r²SCAN+rVV10 predicts that bulk hexagonal (wurtzite) Zn0.67Mg0.33O (ordered alloy with zigzag chains of the rarer cation, stress-free) (remark: not checked against measurements) has an edge a of its 12-atom cell of 5.607 Å, an edge b of its 12-atom cell of 5.609 Å and an edge c of its 12-atom cell of 5.167 Å.

B2GP-PLYP-D3(BJ)//ωB97X-D3(BJ) gives the gas-phase dissociative electron attachment e⁻ + SbH2(vinyl) → SbH(vinyl)⁻ + H (remark: not checked against measurements) a thermochemical threshold energy at 0 K of 1.38 eV.